the study of adsorption in HSE06 (starting from r2SCAN's structures) run on (001)-oriented LiInC2N4 surface (Pbcn, no. 60) finished: DFT-HSE06 adsorption energy of atomic hydrogen = 0.56 eV
the study of adsorption in HSE06 (starting from r2SCAN's structures) run on ZnGaSnSb3 (zinc gallium tin antimonide) (Imm2, no. 44), (001) facet (remark: on one of two sides that nearly tie; at this coverage) finished: DFT-HSE06 adsorption energy of atomic hydrogen = 1.01 eV, HSE06 adsorption energy of H relative to that of N = -0.84 eV
the study of adsorption in HSE06 (starting from r2SCAN's structures) run on (100)-oriented intermetallic LaCu4 surface (I-4m2, no. 119) finished: DFT-HSE06 adsorption energy of atomic hydrogen = -0.904 eV
the study of adsorption in HSE06 (starting from r2SCAN's structures) run on YHfN2 (yttrium hafnium nitride) (R-3m, no. 166), (10-14) facet finished: DFT-HSE06 adsorption energy of atomic hydrogen = -0.29 eV